Calculated properties

At the r2SCAN meta-GGA level, the (0001) CaZnGe surface in P6_3/mmc (ZnGe-terminated, with Ca beneath and, on the other side, Ca-terminated, with ZnGe beneath) shows a mean surface energy of 1.29 J/m² and a mean tensile surface stress averaged over directions of 0.7 N/m.
According to r2SCAN meta-GGA, the (0001) Al5C3N surface in P6_3/mmc (Al-terminated, with C beneath and, on the other side, AlN-terminated, with Al beneath) has a mean surface energy of 1.00 J/m², a filled surface states above valence top of 0.19 eV and a mean tensile surface stress averaged over directions of 3.6 N/m.
According to r2SCAN meta-GGA, the (111) Cr3Si surface in Pm-3n (Si-terminated, with 3 Cr beneath and, on the other side, terminated by 3 Cr, with Si beneath) has a mean surface energy of 2.49 J/m² and a mean tensile surface stress averaged over directions of -1.2 N/m.
At the r2SCAN meta-GGA level, the (100) surface of Nb3Te in Pm-3n (ending in Nb over Nb2Te and, on the other side, ending in Nb2Te over Nb) shows a mean surface energy of 1.96 J/m² and a mean tensile surface stress averaged over directions of 1.7 N/m.